(2×2)-O/Ru(0001) (0.25 ML, hcp hollow), Hf atom (bonded to 4 I, and to O and 2 Ru of the surface) of intact adsorbed HfI4, at a coverage of 0.99/nm² | r²SCAN+rVV10 (remark: partly dissociated, with a bond stretched by over 18%; a bond of the surface opens) | d_min(Hf–I) 2.75 Å | max. Hf-I bond distance 3.15 Å | Hf–O bond length to the surface 1.92 Å | distance from Hf to the nearest surface Ru atom 3.07 Å | longest Hf–Ru(surf) bond length 3.08 Å | vertical offset Δz from the highest non-H atom of the pre-adsorption surface 1.3 Å
Mo(110), with half a layer of O in threefold hollows (2×1), Hf atom (bonded to 4 I, and to 2 O of the surface) of intact adsorbed HfI4, coverage 0.89 per nm² | r²SCAN+rVV10 | d_min(Hf–I) 2.75 Å | max. Hf-I bond distance 3.02 Å | distance from Hf to the nearest surface O atom 2.01 Å | longest Hf–O(surf) bond length 2.02 Å | vertical offset Δz from the highest non-H atom of the pre-adsorption surface 1.5 Å
hydroxyl-terminated α-Al₂O₃(0001) at a bridging OH coverage of 15.3 nm⁻², Hf atom (bonded to 4 I, and to 3 O of the surface) of intact adsorbed HfI4, at a coverage of 0.73/nm² | r²SCAN+rVV10 | d_min(Hf–I) 2.86 Å | max. Hf-I bond distance 2.96 Å | distance from Hf to the nearest surface O atom 2.21 Å | longest Hf–O(surf) bond length 2.28 Å | vertical offset Δz from the highest non-H atom of the pre-adsorption surface 1.7 Å
Si(100)-(2×1) with the dangling bond of every dimer atom saturated by one H, Hf atom (in HfI3; bonded to 3 I, and to Si of the surface) of the adsorbed product of the step Si-H* + HfI4 → Si-HfI3* + HI, at a coverage of 0.85/nm² | r²SCAN+rVV10 (remark: the product may have lower forms) | d_min(Hf–I) 2.66 Å | max. Hf-I bond distance 2.67 Å | Hf–Si bond length to the surface 2.65 Å | vertical offset Δz from the highest non-H atom of the pre-adsorption surface 2.7 Å
non-crystalline SiO₂ carrying 4.1 Si-CH₃ terminations per nm² of surface, Hf atom (bonded to 4 I, and to 2 O of the surface) of intact adsorbed HfI4, at a coverage of 0.69/nm² | r²SCAN+rVV10 (remark: one small patch, and a learned potential made the glass; at best metastable, as a reacted form is lower) | d_min(Hf–I) 2.70 Å | max. Hf-I bond distance 2.80 Å | distance from Hf to the nearest surface O atom 2.34 Å | longest Hf–O(surf) bond length 2.42 Å | vertical offset Δz from the highest non-H atom of the pre-adsorption surface 0.5 Å